We ran DFT-PBEsol on lutetium gold copper germanide (Lu$_2$AuCuGe$_2$) [P3m1] (fixed Y$_2$AuCuGe$_2$ cell) and found that its average distance from each atom to its closest neighbor is 2.679 angstrom and its avg. NN distance at the Lu site (14 neighbors) is 3.152 angstrom.